G₀W₀@HSE06 run on Tl2NiMnO6 in P2_1/c, #14, start: HSE06 finished: band gap by G0W0 from HSE06 = 1.59 eV, least direct gap within one spin by G0W0 from HSE06 = 1.81 eV, splitting of the conduction edge between the spins by G0W0 from HSE06 = 0.06 eV, splitting of the valence edge between the spins by G0W0 from HSE06 = 0.26 eV